Calculated properties

With DFT-PBEsol, we obtain for ScTaO$_4$ in No. 7 an elastic Debye temperature θ$_D$ of 544.5 K.

Calculations on SnGe3Si2N8 in Pm with SevenNet-0 (machine-learned potential) yield an elastic Debye temperature θ$_D$ of 529.6 K.

With MACE-MPA-0 (machine-learned potential), we obtain for ScSbO$_3$ in No. 160 an elastic Debye temperature θ$_D$ of 375.6 K.

With DFT-PBEsol, we obtain for L12 NiPt3 in Pm-3m an elastic Debye temperature θ$_D$ of 313.6 K.

Calculations on CoPtAl$_2$ in No. 225 (lattice fixed to that of CoNiAl$_2$) with DFT-PBE yield an elastic Debye temperature θ$_D$ of 453.7 K.

Calculations on SnSi$_{11}$ in No. 8 with PET-OMAD-S (machine-learned potential) yield an elastic Debye temperature θ$_D$ of 475.3 K.

With GFN1-xTB (tight binding), we obtain for ordered In$_{0.25}$Ga$_{0.75}$N in No. 8 an elastic Debye temperature θ$_D$ of 382.5 K.

With DFT-PBE, we obtain for ordered Ga$_{1.5}$Al$_{0.5}$O$_3$ in No. 146 an elastic Debye temperature θ$_D$ of 646.9 K.